- (100)-oriented CrMo8W2 surface (C2/m), 15.3 Å film: HSE06 (remark: doubtful: it includes the strain energy of another functional's geometry) surface energy 3.9 J/m²
- (010)-oriented TlKO surface (C2/m), 7.2 Å film: PBEsol surface energy 0.3 J/m²
- (0001)-oriented rhombohedral Ni3Se2 surface (R32), 9.5 Å film: MACE-MPA-0 (machine-learned potential) surface energy 1.0 J/m²
- V2WSi6 (C222), (001) surface, 19.1 Å film: optB86b-vdW (remark: doubtful: it includes the strain energy of another functional's geometry) surface energy 2.4 J/m²
- (100)-oriented YCa3 surface (P4/nmm), 9.4 Å film: r²SCAN surface energy 0.7 J/m²
- (111)-oriented face-centered cubic Ni surface, 10.0 Å film: PBEsol surface energy 2.3 J/m² [experiment: Ni (Fm-3m): mean surface energy 1.82 J/m²]
- (010)-oriented Ni3Pd surface (C2/m), 3.9 Å film: HSE06 (remark: doubtful: it includes the strain energy of another functional's geometry) surface energy 1.7 J/m²
- (010)-oriented CoNbB2 surface (Pnma), 7.9 Å film: LDA (remark: doubtful: it includes the strain energy of another functional's geometry) surface energy 3.9 J/m²